DFT results

* C₂H₅-precovered (5.0 nm⁻²), Al-terminated RuAl(100) with adsorbed Ru(CO)₅, 1.61 nm² cell: rev-vdW-DF2 (remark: a rough estimate, and no saddle) energy to press the molecule through the layer, relative to the gas 0.87 eV
* TiCl₄ adsorbed on the H-precovered Si-terminated C54-TiSi₂(111) surface (17.6 H/nm²), 1.36 nm² cell: r²SCAN+rVV10//rev-vdW-DF2 (remark: the layer has a lower arrangement that the search missed; the search may have missed a lower arrangement of the layer; may include a further rebuilding of the surface; a rough estimate, and no saddle; the path's top lies elsewhere) energy to press the molecule through the layer, relative to the gas 0.14 eV